Calculated properties

- tetragonal NiMnYGe2 in I-4m2, tetragonal: LDA net moment 0.58 μB per atom
- tetragonal Fe4YAs2 in P4_2/mnm, tetragonal: r²SCAN net moment 1.51 μB per atom
- cubic holmium dodecaboride(001) surface in Fm-3m, cubic, 3.7-Å-thick slab: HSE06 net moment 0.39 μB per atom
- trigonal MnMg2I6 in P-31m, trigonal, freestanding sheet, 2 layers thick: HISS net moment 0.56 μB per atom